Computed values

Compound, Symmetry, Case, Functional, Result, experiment
W4S3Se4Te, Cm, -1.6% [010] uniaxial strain, rev-vdW-DF2, volume 20.1 Å³ per atom, -
hexagonal GaN, -, +1.5% [11-20] uniaxial strain, Tersoff (force field), "energy relative to the unstrained cell 2.066 meV/atom; uniaxial stress, positive in tension 3.931 GPa", -
ordered GaSe0.75S0.25, P3m1, -, PBE+D3(BJ), mean electron mass 0.14 electron masses, -
SbAlPAs, R3m, -, DFT (PBE), lowest optical phonon at the zone centre (negative if imaginary) 48.30 cm⁻¹, -
TiO2, P3121, -, B3LYP, computed smallest direct gap 5.327 eV, "TiO2 (anatase, I41/amd): smallest direct gap = 3.5 eV"
HfNiGe, F-43m, -, LAK, energy of formation -0.69 eV per atom, -
Rh3Cu3In2, R-3m, cell parameters taken from Rh3Cu3Al2, DFT (PBE), density of states within about 0.2 eV of the Fermi level 0.635 states/eV per atom, -
In2Ga2SSe3, P3m1, -, PBE+D3(BJ), energy of formation -0.53 eV per atom, -
Fe2Co3Ni3, P4mm, -, EAM (force field), elastic constant C44 107.6 GPa; Poisson's ratio (Hill average) 0.333; longitudinal speed of sound in a polycrystal 5.284 km/s; transverse speed of sound in a polycrystal 2.647 km/s; elastic Debye temperature 395.3 K, -
ordered In2S1.5Se1.5, P2/m, "(001) biaxial strain, ε = +3%", r²SCAN+D3(BJ), lattice constant a 6.908 Å; lattice constant b 3.994 Å; lattice constant c 9.121 Å; density 5.229 g/cm³; mean distance to the nearest neighbour 2.645 Å; shortest distance from In to its first shell of neighbours 2.553 Å, -
ordered Sc0.6Al0.4N, I4/mmm, -, PET-OMat-S+D3(BJ) (machine-learned potential), energy of formation -1.71 eV per atom, -
Mn, Fmmm, pressure: 15 GPa, DFT (PBE), lattice constant a 2.720 Å; lattice constant b 3.889 Å; lattice constant c 3.966 Å; density 8.696 g/cm³; mean distance to the nearest neighbour 2.373 Å; shortest distance from Mn to its first shell of neighbours 2.373 Å, Mn (cubic) at ambient pressure: density = 7.4 g/cm³ (293 K)